Calculated properties

- bare Cu(100), ordered monolayer of the phosphonic acid C10H6F17O3P (R-PO(OH)2 → RPO3H* + ½ H2, R = 1H,1H,2H,2H-perfluorodecyl): BEEF-vdW on rev-vdW-DF2 geometries (remark: not checked against measurements; a small difference, which magnifies errors) reaction energy per additional molecule as coverage goes from 2.25 to 2.63 nm⁻² (negative if favourable) -3.7 eV, reaction energy per additional molecule as coverage goes from 2.63 to 3.16 nm⁻² (negative if favourable) -1.3 eV
- a-SiO2 slab with 4.1 surface OH per nm², inhibitor layer of 3-hexyne (bound by hexyne + H* → C6H11*), slab cell with a surface area of 1.45 nm²: HSE06-D3(BJ)//r2SCAN+rVV10 (remark: r2SCAN+rVV10 missed its lab check on layers' densities and losses; one patch of a glass that a learned potential made; the slab has a lower form; this layer may not form) incremental reaction energy per molecule from 0 to 0.7 molecules per nm² -1.77 eV, incremental reaction energy per molecule from 0.7 to 1.4 molecules per nm² -1.58 eV, incremental reaction energy per molecule from 1.4 to 2.1 molecules per nm² -1.54 eV, incremental reaction energy per molecule from 2.1 to 2.8 molecules per nm² -1.41 eV, incremental reaction energy per molecule from 2.8 to 3.4 molecules per nm² -1.22 eV, incremental reaction energy per molecule from 3.4 to 4.1 molecules per nm² -0.27 eV
- adsorbate-free Mo(110) surface, ordered monolayer of the carboxylic acid C7H6O2 (R-COOH → RCOO* + ½ H2, R = phenyl): optB88-vdW on rev-vdW-DF2 geometries (remark: not checked against measurements; a small difference, which magnifies errors; at one density or more, a carboxylate has bent over, and binds through its carbon too) reaction energy per additional molecule as coverage goes from 3.58 to 4.09 nm⁻² (negative if favourable) -2.6 eV, reaction energy per additional molecule as coverage goes from 4.09 to 4.77 nm⁻² (negative if favourable) -2.7 eV
- wz-CoO(0001) with 5.7 bridging OH nm⁻², as a model of the native oxide on cobalt, inhibitor layer of acetic acid (bound by AcOH + OH* → C2H3O2* + H2O), slab cell with a surface area of 1.40 nm²: HSE06-D3(BJ)//r2SCAN+rVV10 (remark: r2SCAN+rVV10 missed its lab check on layers' densities and losses) incremental reaction energy per molecule from 0 to 0.7 molecules per nm² -0.99 eV, incremental reaction energy per molecule from 0.7 to 1.4 molecules per nm² -0.98 eV, incremental reaction energy per molecule from 1.4 to 2.1 molecules per nm² -0.97 eV, incremental reaction energy per molecule from 2.1 to 2.8 molecules per nm² -1.08 eV, incremental reaction energy per molecule from 2.8 to 3.6 molecules per nm² -0.98 eV, incremental reaction energy per molecule from 3.6 to 4.3 molecules per nm² -0.99 eV
- clean (101) facet of anatase-phase TiO2, ordered monolayer of the carboxylic acid C19H38O2 (R-COOH → RCOO* + H*, R = octadecyl, H* on a surface anion): BEEF-vdW on rev-vdW-DF2 geometries (remark: not checked against measurements; a small difference, which magnifies errors) reaction energy per additional molecule as coverage goes from 2.58 to 3.45 nm⁻² (negative if favourable) -2.0 eV, reaction energy per additional molecule as coverage goes from 3.45 to 5.17 nm⁻² (negative if favourable) -1.8 eV
- a-HfO2 slab with 6.7 surface OH per nm², inhibitor layer of iodoethane (bound by EtI → C2H5* + I*), slab cell with a surface area of 1.19 nm²: rev-vdW-DF2//r2SCAN+rVV10 (remark: r2SCAN+rVV10 missed its lab check on layers' densities and losses; one patch of a glass that a learned potential made) incremental reaction energy per molecule from 0 to 0.8 molecules per nm² -1.13 eV, incremental reaction energy per molecule from 0.8 to 1.7 molecules per nm² -1.03 eV, incremental reaction energy per molecule from 1.7 to 2.5 molecules per nm² 0.02 eV
- adsorbate-free Ru(0001) surface, ordered monolayer of the phosphonic acid C2H7O3P (R-PO(OH)2 → RPO3H* + ½ H2, R = ethyl): optB88-vdW on rev-vdW-DF2 geometries (remark: not checked against measurements; a small difference, which magnifies errors) reaction energy per additional molecule as coverage goes from 3.17 to 3.97 nm⁻² (negative if favourable) -2.4 eV, reaction energy per additional molecule as coverage goes from 3.97 to 4.54 nm⁻² (negative if favourable) -2.7 eV
- adsorbate-free W(110) surface, ordered monolayer of the amine C10H6F17N (R-NH2 → RNH2*, R = 1H,1H,2H,2H-perfluorodecyl): r2SCAN+rVV10 on rev-vdW-DF2 geometries (remark: not checked against measurements; a small difference, which magnifies errors) reaction energy per additional molecule as coverage goes from 2.36 to 2.83 nm⁻² (negative if favourable) -2.5 eV, reaction energy per additional molecule as coverage goes from 2.83 to 3.54 nm⁻² (negative if favourable) -1.4 eV
- adsorbate-free Au(111) surface, ordered monolayer of the thiol C7H8S (R-SH → RS* + ½ H2, R = benzyl): rev-vdW-DF2 (remark: not checked against measurements; without the metal adatoms that real thiolates bind; without the herringbone reconstruction; a small difference, which magnifies errors) reaction energy per additional molecule as coverage goes from 3.43 to 3.92 nm⁻² (negative if favourable) -0.8 eV, reaction energy per additional molecule as coverage goes from 3.92 to 4.58 nm⁻² (negative if favourable) -1.5 eV
- adsorbate-free Rh(111) surface, ordered monolayer of the thiol C12H26S (R-SH → RS* + ½ H2, R = dodecyl): optB88-vdW on rev-vdW-DF2 geometries (remark: not checked against measurements; a small difference, which magnifies errors) reaction energy per additional molecule as coverage goes from 4.02 to 4.60 nm⁻² (negative if favourable) -2.9 eV, reaction energy per additional molecule as coverage goes from 4.60 to 5.36 nm⁻² (negative if favourable) -2.0 eV
- clean monoclinic ZrO2(-111), ordered monolayer of the thiol C6H6S (R-SH → RS* + H*, R = phenyl, H* on a surface anion): optB88-vdW on rev-vdW-DF2 geometries (remark: not checked against measurements; a small difference, which magnifies errors; at one density or more, protons moved, so the layer isn't quite the equation's product) reaction energy per additional molecule as coverage goes from 2.25 to 4.51 nm⁻² (negative if favourable) -0.9 eV
- bare (111) surface of Cu2O, ordered monolayer of the carboxylic acid C3H6O2 (R-COOH → RCOO* + H*, R = ethyl, H* on a surface anion): rev-vdW-DF2 (remark: not checked against measurements; a non-stoichiometric surface may be more stable; a small difference, which magnifies errors; at one density or more, not every molecule is bonded to the surface; at one density or more, protons moved, so the layer isn't quite the equation's product; at one density or more, includes a rearrangement of the surface) reaction energy per additional molecule as coverage goes from 3.23 to 4.84 nm⁻² (negative if favourable) -0.9 eV
- Si(100)-(2×1):Cl with one Cl per dimer atom, inhibitor layer of butanethiol (bound by BuSH + Cl* → C4H9S* + HCl), slab cell with a surface area of 1.18 nm²: ωB97M-V//r2SCAN+rVV10 (remark: r2SCAN+rVV10 missed its lab check on layers' densities and losses; the full layer is unfavourable at 200 °C and 100 Pa; this layer may not form) incremental reaction energy per molecule from 5.9 to 6.8 molecules per nm² 0.04 eV
- amorphous WO3 with 4.1 OH per nm² (a model of tungsten's native oxide), inhibitor layer of pyridine (bound by pyridine + H* → C5H6N*), 1.46 nm² cell: optB88-vdW//r2SCAN+rVV10 (remark: r2SCAN+rVV10 missed its lab check on layers' densities and losses; one more molecule would fit; one patch of a glass that a learned potential made; this layer may not form) incremental reaction energy per molecule from 0.7 to 1.4 molecules per nm² -1.16 eV, incremental reaction energy per molecule from 1.4 to 2 molecules per nm² -0.86 eV
- adsorbate-free Co(0001) surface, ordered monolayer of the amine C8H19N (R-NH2 → RNH2*, R = octyl): rev-vdW-DF2 (remark: not checked against measurements; a small difference, which magnifies errors) reaction energy per additional molecule as coverage goes from 3.81 to 4.76 nm⁻² (negative if favourable) -1.2 eV, reaction energy per additional molecule as coverage goes from 4.76 to 5.44 nm⁻² (negative if favourable) -0.7 eV
- bare TiN(100) slab, inhibitor layer of isopropanol (bound by iPrOH → C3H7O* + ½ H2), slab cell with a surface area of 1.78 nm²: rev-vdW-DF2//r2SCAN+rVV10 (remark: r2SCAN+rVV10 missed its lab check on layers' densities and losses; its electronic state is in doubt) incremental reaction energy per molecule from 0 to 0.6 molecules per nm² -1.26 eV, incremental reaction energy per molecule from 0.6 to 1.1 molecules per nm² -1.37 eV, incremental reaction energy per molecule from 1.1 to 1.7 molecules per nm² -1.39 eV, incremental reaction energy per molecule from 1.7 to 2.2 molecules per nm² -1.43 eV, incremental reaction energy per molecule from 2.2 to 2.8 molecules per nm² -1.43 eV, incremental reaction energy per molecule from 2.8 to 3.4 molecules per nm² -1.41 eV